DFT results

Formula & Space group & Functional & Remark & Result \\
\hline
lanthanum gallium selenide La5GaSe4 & I4/m & r²SCAN+rVV10 & metallic, and in good metals electrons carry most of the heat & ratio of bulk modulus to shear modulus 1.84; speed of sound (longitudinal) 4.35 km/s; transverse acoustic velocity 2.44 km/s; average acoustic velocity 2.72 km/s; θ_Debye 264 K; glass limit of κ_lat 0.55 W/(m K) \\
GaAl14Ge & Amm2 & r2SCAN meta-GGA & - & absorption cross section per particle volume (C_abs/V) for a small sphere immersed in water, 400 to 700 nm 2.0 μm²/μm³; absorption cross section per particle volume (C_abs/V) for a small sphere immersed in water, 700 to 1350 nm 0.60 μm²/μm³ \\
Sc4AuC2Sb & P-6m2 & r2SCAN meta-GGA & - & total spin moment (SOC included) 0.73 μB per formula unit \\
intermetallic La3Mg7Al4 & C2/m & r2SCAN meta-GGA & - & CIE 1976 lightness 82; CIELAB a* -1; CIELAB b* (+ yellow, − blue) 0.00; C*ab 1 \\
Ca4Pu3ZrN8 & R-3m & r2SCAN meta-GGA & - & spontaneous magnetization 0.60 T \\
Sr3Ce3NpN8 & R-3m & r²SCAN shifted to the HSE06 gap & - & long-wavelength index of refraction 2.55; high-frequency dielectric constant 6.48; RI at 589 nm 2.75; optical birefringence (λ → ∞) 0.320; birefringence value (Δn) at λ = 589 nm 0.416; photon energy hν at the 1 per micron onset of direct absorption 2.43 eV \\
Hf6TiIn & P4/mmm & r2SCAN meta-GGA & - & absorption cross section per particle volume (C_abs/V) for a small sphere immersed in water, 400 to 700 nm 17 μm²/μm³; absorption cross section per particle volume (C_abs/V) for a small sphere immersed in water, 700 to 1350 nm 4.1 μm²/μm³ \\
AgMgPdF6 & C2/c & r2SCAN meta-GGA & - & 4d orbital population per Ag atom (occupied states) 9.8; centroid of the occupied Ag 4d PDOS (E_VBM = 0) -1.12 eV; 4d orbital population per Pd atom (occupied states) 8.0; centroid of the occupied Pd 4d PDOS (E_VBM = 0) -3.43 eV; 2p orbital population per F atom (occupied states) 5.7; centroid of the occupied F 2p PDOS (E_VBM = 0) -4.60 eV \\